First-principles data

- HfTa<sub>2</sub>IrGe (P4/nmm, No. 129): PBE energy of formation -0.52 eV/atom
- Cu<sub>3</sub>TaTe<sub>3</sub>S (R3m, No. 160): r2SCAN energy of formation -0.42 eV/atom
- EuCuScS<sub>3</sub> (Cmcm, No. 63): r2SCAN+rVV10 energy of formation -1.88 eV/atom
- LuFeC<sub>2</sub> (Amm2, No. 38): r2SCAN energy of formation -0.26 eV/atom
- U<sub>2</sub>Hf<sub>6</sub>N<sub>7</sub> (Fm-3m, No. 225): r2SCAN energy of formation -1.63 eV/atom
- HgAuSCl (P2<sub>1</sub>/m, No. 11): r2SCAN energy of formation -0.38 eV/atom
- CsSmTe<sub>2</sub> (R-3m, No. 166): PBE energy of formation -1.41 eV/atom
- OsSbSe (P2<sub>1</sub>/c, No. 14): r2SCAN energy of formation -0.24 eV/atom
- Pd<sub>2</sub>ZnAs (Cmcm, No. 63): r2SCAN energy of formation -0.38 eV/atom
- Cs<sub>2</sub>OsO<sub>4</sub> (P6<sub>3</sub>/mcm, No. 193): r2SCAN energy of formation -1.54 eV/atom
- α-alumina: PBE energy of formation -2.98 eV/atom; vs measured: formation enthalpy -1675.7 kJ/mol (α)
- BiCoO3 (P1): r2SCAN+U energy of formation -1.21 eV/atom
- TlRa<sub>2</sub>PaO<sub>6</sub> (C2/m, No. 12): r2SCAN energy of formation -2.81 eV/atom
- YPtSn (P4/nmm): r2SCAN energy of formation -0.95 eV/atom
- KLaTiO<sub>4</sub> (P2<sub>1</sub>/m, No. 11): r2SCAN energy of formation -3.13 eV/atom
- Ag<sub>3</sub>Pd<sub>3</sub>O<sub>8</sub> (R-3m, No. 166): r2SCAN energy of formation -0.31 eV/atom